compound & space group & system & functional & computed minimum direct band gap [eV] \\
\hline
RaSb$_2$O$_6$(10-11) & P-31m, #162 & 11.0 Å film & rMS-RPBEl & 2.923 \\